Calculated properties

With r2SCAN+U+rVV10, we obtain for MoS$_{2}$O$_{8}$ (space group P-1, no. 2) a bulk elastic modulus of 25 GPa.
Calculations on MnSiTe$_{3}$ (space group R-3, no. 148) with r2SCAN+rVV10 yield a bulk elastic modulus of 30 GPa.
Calculations on C1b AuMnSb with r²SCAN yield a bulk elastic modulus of 87 GPa.
With r²SCAN, we obtain for CaY2GaN (space group P4/mmm) a bulk elastic modulus of 83 GPa.
With r2SCAN+rVV10, we obtain for SrSn4Te5 (space group Immm) a bulk elastic modulus of 44 GPa.
With r2SCAN+rVV10, we obtain for GaSrBaGeN (space group P2$_{1}$/m, no. 11) a bulk elastic modulus of 49 GPa.
Calculations on In$_{3}$RhCa$_{2}$ (space group P6$_{3}$/mmc, no. 194) with r²SCAN yield a bulk elastic modulus of 66 GPa.
Calculations on ordered Sr$_{0.5}$Ca$_{0.5}$Pt$_{2}$ (space group F-43m, no. 216) with r²SCAN yield a bulk elastic modulus of 139 GPa.
With r²SCAN, we obtain for SrSiP$_{2}$O$_{8}$ (space group C2/m, no. 12) a bulk elastic modulus of 95 GPa.
With r²SCAN, we obtain for Ag2Cu3F8 (space group C2/m) a bulk elastic modulus of 42 GPa.
With r2SCAN+rVV10, we obtain for BaTeS$_{2}$ (space group Imm2, no. 44) a bulk elastic modulus of 28 GPa.
With r²SCAN, we obtain for LaCrOS2 (space group Pnma) a bulk elastic modulus of 98 GPa.
Calculations on CaSrSeS (space group R3m, no. 160) with r2SCAN+rVV10 yield a bulk elastic modulus of 54 GPa.
With r²SCAN, we obtain for GaNi$_{2}$SeS$_{2}$ (space group P1, no. 1) a bulk elastic modulus of 72 GPa.
Calculations on Sn$_{2}$RhMg$_{4}$ (space group Cmmm, no. 65) with r²SCAN yield a bulk elastic modulus of 66 GPa.
With r²SCAN, we obtain for Sr2Mn2O4Se (space group Pnma) a bulk elastic modulus of 76 GPa.
With r²SCAN, we obtain for mottramite (lead copper vanadate hydroxide) a bulk elastic modulus of 81 GPa.
With r²SCAN, we obtain for PtPdLa (space group Imma, no. 74) a bulk elastic modulus of 135 GPa.
Calculations on Al$_{22}$Mg$_{7}$O$_{40}$ (space group Cm, no. 8) with r²SCAN yield a bulk elastic modulus of 203 GPa.
Calculations on GaAuZr$_{6}$ (space group Pm-3, no. 200) with r²SCAN yield a bulk elastic modulus of 113 GPa.
Calculations on Zn$_{4}$Pd$_{3}$ (space group R-3m, no. 166) with r²SCAN yield a bulk elastic modulus of 127 GPa.
With r2SCAN+U, we obtain for Ni$_{4}$Cu$_{3}$YO$_{12}$ (space group Im-3, no. 204) a bulk elastic modulus of 209 GPa.
With r²SCAN, we obtain for Sn$_{4}$ZnRu (space group I4/mcm, no. 140) a bulk elastic modulus of 92 GPa.
Calculations on GaScMgS$_{4}$ (space group Pnma, no. 62) with r²SCAN yield a bulk elastic modulus of 65 GPa.
With r2SCAN+U, we obtain for NaVO(PO4) (space group Pnma) a bulk elastic modulus of 99 GPa.
With r²SCAN, we obtain for Y$_{4}$AsP$_{2}$S (space group P2/m, no. 10) a bulk elastic modulus of 90 GPa.
With r²SCAN, we obtain for KErW (KErW$_{2}$O$_{8}$) (space group C2/c, no. 15) a bulk elastic modulus of 107 GPa.
Calculations on ZnAuAg$_{2}$Ca$_{4}$ (space group R-3m, no. 166) with r²SCAN yield a bulk elastic modulus of 43 GPa.
Calculations on Al$_{6}$Ag$_{5}$ (space group C2/m, no. 12) with r²SCAN yield a bulk elastic modulus of 102 GPa.
With r²SCAN, we obtain for PtIr$_{2}$Fe (space group I-4m2, no. 119) a bulk elastic modulus of 289 GPa.
With r²SCAN, we obtain for Ga$_{6}$CuIrBa$_{2}$ (space group R-3m, no. 166) a bulk elastic modulus of 71 GPa.
In the lab, MnTiO3 (R3c) shows a bulk modulus of 158 GPa (LiNbO3 structure (MnTiO3 II), isothermal). With r2SCAN+U, we obtain for manganese metatitanate (MnTiO$_{3}$) (space group R3c, no. 161) a bulk elastic modulus of 172 GPa.